Calculated properties

crystal  system  functional  remark  result
reaction COH* → OH* + C* on Si-terminated hexagonal MoSi2(10-11)  -  harmonic transition-state theory on rev-vdW-DF2  this method missed its lab check on barriers  log10 of the forward rate constant in s⁻¹ at 200 °C 5.4; log10 of the forward rate constant in s⁻¹ at 300 °C 6.7; log10 of the forward rate constant in s⁻¹ at 400 °C 7.5; lg(k_rev/s⁻¹) at 300 °C, site-normalised, unit coverages -6.1
a-SiO2 functionalized with OH at 4.1 groups/nm²  C atom (in a molecule with no bond to the surface; bonded to 2 C and N) of intact adsorbed aniline, coverage 0.69 per nm²  PBEsol ΔSCF on r²SCAN+rVV10 geometries  its lab check passed, but had no case like this; one small patch, and a learned potential made the glass; the surface is metastable, as it has a lower form  E_B(C 1s) (adsorbate-free surface E_vac = 0, calibrated to one experimental line) 291.24 eV
theta-Al2O3  migration of the F(O)–Vac(O) pair, path: the lowest for long-range travel along one line, charge +1  r2SCAN  a doubtful electronic state; not checked against measurements  migration barrier 3.47 eV; volume of migration, defined as +∂E_m/∂p 3.1 Å³; ∂E_m/∂ε_biax in the (001) plane, tensile strain positive -93 meV/%; strain coefficient of the migration energy under uniaxial tension along [100] 26 meV/%
the reaction CH3CO* → CH3* + CO* on Co(0001)  -  r²SCAN+rVV10//rev-vdW-DF2  not checked against measurements  reaction energy for separately adsorbed reactants and products -0.47 eV
bare r-TiO2(110) (rutile phase)  surface Ti atom (bonded to 5 O, and to N of the adsorbate; 1.1 Å below the adsorbate-free surface's top heavy atom) beside the adsorbed product of the step Hf(NMe2)4 → Hf(NMe2)3* + NMe2*, coverage 0.87 per nm²  PBEsol ΔSCF on r²SCAN+rVV10 geometries  its lab check passed, but had no case like this; its calibration, in a metal, may not carry over; the product may have lower forms; less sure, as electrons probably drifted into a level that the hole pulls down; less sure for a transition metal in a compound  E_B(Ti 2p3/2) (adsorbate-free surface E_vac = 0, calibrated to one experimental line) 463.36 eV
Ta(HN(CH3)2)(N(CH3)2)2(NH) adsorbed on N-terminated ε-TaN(10-11)  -  rev-vdW-DF2  -  shortest Ta–N bond length between adsorbate and surface 2.23 Å; minimum Ta(ads)-Ta(surf) bond distance 2.92 Å; shortest N–Ta bond length between adsorbate and surface 2.12 Å; longest Ta-N bond length in the adsorbate 2.26 Å; longest C-N bond length in the adsorbate 1.49 Å
wurtzite-type AlN with scandium substituted on 33.3% of the cation sites  (0001) film at -2% biaxial strain, one quasi-random Al32Sc16N48 cell  r²SCAN+rVV10  not checked against measurements  static dielectric constant perpendicular to c at fixed strain 9.23; ε_33^S (static) 11.62
O interstitial in an O-enriched TiN(001)/a-Al2O3/TiN(001) stack (+5.2 O/nm²)  1.7 Å from the electrode's outer plane at interface 1, 8.6×10¹³ per cm²  r2SCAN  one site in one model; the defect moves or rebonds away from this site; includes another atom's leaving its site; includes a wider rearrangement of the stack; only its sign was checked against measurements  change in electron barrier height, ΔΦ_B,n (positive = higher EWF) -0.50 eV
free-standing (011) slab of polar orthorhombic (Pca21) ZrO2 with 8 cation layers  polar axis c, with 3 HF taken up on each face per 38 Å² cell  r²SCAN+rVV10  not checked against measurements; includes the effect of the field from its faces' net charge  slab energy in excess of the bulk crystal and free HF at 0 K, divided by the total area of both surfaces -0.691 J/m²; ΔE vs. bulk m-phase (P21/c) and free HF at 0 K -169.3 meV per cation
gas-phase dissociative ionization e⁻ + Mo(allyl)2 → Mo(allyl) + allyl⁺ + 2 e⁻  -  r²SCAN-D4//ωB97X-D3(BJ)  not checked against measurements; a ground state's spin is unsure  thermochemical threshold E_th(0 K) 11.34 eV
Cl loss from SiCl3* to give SiCl2* and Cl* on the Si-terminated (210) facet of TiSi (axis convention b < c < a)  -  harmonic transition-state theory on r²SCAN+rVV10//rev-vdW-DF2  the same calculation in rev-vdW-DF2 missed its lab check on barriers  log10 of the forward rate constant in s⁻¹ at 200 °C 11.1; log10 of the forward rate constant in s⁻¹ at 300 °C 11.4; log10 of the forward rate constant in s⁻¹ at 400 °C 11.6; lg(k_rev/s⁻¹) at 300 °C, site-normalised, unit coverages 10.6
Ti-alloyed polar Pca2₁ HfO2 with Ti on 18.8% of cation sites  stress-free, one quasi-random Hf26Ti6O64 cell, uniform polarization reversal through the tetragonal structure  LDA  not checked against measurements; the tetragonal structure is distorted  ferroelectric switching energy barrier 68.2 meV per formula unit; ΔE(reversed − initial), same dopant site occupancy -1.3 meV per formula unit; spontaneous polarization P_s (half the switched charge along c) 59.0 μC/cm²
hydroxylated monoclinic HfO2(-111), with 2.3 terminal OH and 2.3 bridging OH per nm²  surface O atom (bonded to Hf, and to Si of the adsorbate; accepting an H bond from O; level with the adsorbate-free surface's top heavy atom) beside the adsorbed product of the step O-H* + Si(nPr)(OMe)3 → O-Si(nPr)(OMe)2* + MeOH, coverage 0.76 per nm²  PBEsol ΔSCF on r²SCAN+rVV10 geometries  its lab check passed, but had no case like this; the product may have lower forms  E_B(O 1s) (adsorbate-free surface E_vac = 0, calibrated to one experimental line) 535.21 eV; binding energy offset of the oxygen 1s photoemission peak from the substrate's own peak -0.14 eV
surface step Ta(CH3)3Cl2* + AlCl2* → Ta(CH3)3Cl* + AlCl3* on the aluminum-terminated (110) face of Al3Ta  -  harmonic transition-state theory on r²SCAN+rVV10//rev-vdW-DF2  the same calculation in rev-vdW-DF2 missed its lab check on barriers; the barrier may be too low, as DFT didn't follow the whole path; no saddle, as the path falls straight to the products  lg(k_rev/s⁻¹) at 300 °C, site-normalised, unit coverages -10.0
amorphous In-Ga oxide (In:Ga = 1:5)  O atom (neighbours Ga at 1.81 Å (which has 3 O), In at 2.09 Å (6 O), In at 2.20 Å (6 O); 3.06 Å from the defect) at an O vacancy (charge +1; the missing O was bonded to 1 In and 2 Ga; nearest metals Ga at 1.6 Å, Ga at 1.7 Å, In at 2.6 Å, Ga at 3.3 Å and In at 3.7 Å)  r2SCAN  not checked against measurements; a learned potential made the glass; this form is never the stable one in HSE06  contact hyperfine parameter for O-17 -26.1 MHz; smallest-magnitude principal component of the oxygen-17 hyperfine interaction -16.6 MHz; principal ¹⁷O HFCC (middle in magnitude) -17.3 MHz; ¹⁷O hyperfine principal value (largest in magnitude) -44.4 MHz
gas-phase reaction Hf(NMe2)3(NEt2) → Hf(NMe2)3 + NEt2  -  a collision-limit estimate on r²SCAN-D4//PBE0-D3(BJ)  not checked against measurements  log10 of an upper bound on the high-pressure rate constant in s⁻¹ at 200 °C -19.9; log10 of an upper bound on the high-pressure rate constant in s⁻¹ at 300 °C -12.9; log10 of an upper bound on the high-pressure rate constant in s⁻¹ at 400 °C -8.1